Simulation summary

According to DFT-r2SCAN, an In atom (with a share of the trapped electrons; neighbours O at 2.15, 2.19 and 2.33 Å; nearest metal In at 2.87 Å; 2.96 Å from the defect) at an O vacancy holding one H (charge -1; as H on metal; the missing O was bonded to 2 In, 1 Ga and 1 Zn; nearest metals Ga at 1.7 Å, Zn at 2.6 Å, In at 2.6 Å, In at 3.0 Å and Zn at 3.4 Å) in low-density a-InGaZnO₄ (ρ = 4.75 g/cm³) (remark: not checked against measurements; a learned potential made the glass; it may ionize in a larger cell; metals trap two of the electrons, and in HSE06 such forms are almost never as stable as charge +1; includes a lasting rearrangement of the glass; without the cell's charged background, about 0.2 eV higher per unit of positive charge; with the core hole its sign may differ) has an In 1s binding energy shift in the initial-state approximation, relative to the In mean in the pristine film of 0.05 eV and an initial-state chemical shift of the In 1s XPS binding energy from the same atom's defect-free value of -0.36 eV.